DFT results

1. Mo3ReSe4Te4 [#6]: SCAN (remark: doubtful: it includes the strain energy of another functional's geometry) ΔHf -0.32 eV/atom
2. CSe2 [P42/mnm], started as P42/mnm: r2SCAN+rVV10 ΔHf 0.70 eV/atom
3. Zr4N5 [I4/m]: PET-OMAD-S (machine-learned potential) ΔHf -1.75 eV/atom
4. Zn2HfPbO6 [#146]: r²SCAN ΔHf -2.09 eV/atom
5. ordered Li0.5Na0.5BiTe2 [#10]: DFT-LDA (remark: doubtful: it includes the strain energy of another functional's geometry) ΔHf -0.50 eV/atom
6. Cs3RbLi2BiAs [P3m1]: GGA-PBEsol ΔHf -0.37 eV/atom
7. Hf3Ta2NbN6 [#156]: TM (remark: doubtful: it includes the strain energy of another functional's geometry) ΔHf -1.51 eV/atom
8. HgO [#186]: SCAN ΔHf -0.20 eV/atom; vs experimental value: HgO (red, Pnma): formation enthalpy = -91 kJ/mol (298 K)
9. Ga7P2Bi4Sb [#160]: DFT-LDA (remark: doubtful: it includes the strain energy of another functional's geometry) ΔHf -0.04 eV/atom
10. Co2Pt7 [P-31m]: PET-OMat-S (machine-learned potential) ΔHf -0.06 eV/atom
11. Ag2HgPbS2Te2 [#39]: WC (remark: doubtful: it includes the strain energy of another functional's geometry) ΔHf -0.06 eV/atom
12. Ta3Al4 [Immm]: RPA@r2SCAN ΔHf -0.20 eV/atom
13. C18H10F2N2Se4 [#2]: r²SCAN (remark: doubtful: it includes the strain energy of another functional's geometry) ΔHf -0.08 eV/atom
14. MgWMn2B4 [#47]: SevenNet-l3i5 (machine-learned potential) ΔHf -0.32 eV/atom
15. CsHgNO3Cl2 [#194]: HSE (remark: doubtful: it relaxed to a cell whose proportions differ from the given one's by over 8%) ΔHf -0.90 eV/atom
16. AlB7P6As2 [#156]: vdW-DF2 (remark: doubtful: it includes the strain energy of another functional's geometry) ΔHf -0.17 eV/atom
17. Zr2SnB [#166]: PBEsol+SOC ΔHf -0.63 eV/atom
18. ordered GaI0.5Br0.5 [#12]: PET-OMAD-S+D3(BJ) (machine-learned potential) ΔHf -0.58 eV/atom
19. Al6Pd5Ni [Immm]: r²SCAN ΔHf -0.85 eV/atom
20. CsLiHgTe2 [#119]: GGA-PBEsol ΔHf -0.79 eV/atom
21. MnNi7 [#187]: HSE (remark: doubtful) ΔHf -0.12 eV/atom
22. KLaRu2O6 [P4/mmm]: r²SCAN ΔHf -1.99 eV/atom
23. Sc3CAs [#63]: PET-OMat-S (machine-learned potential) ΔHf -0.89 eV/atom
24. MnFe2Co4Pt2 [P3m1]: GGA-PBEsol ΔHf 0.09 eV/atom